Computed values

Calculations on Sr2Th3Pa2O13 (space group R-3m) with r2SCAN yield a V/N of 14.7 Å³ per atom.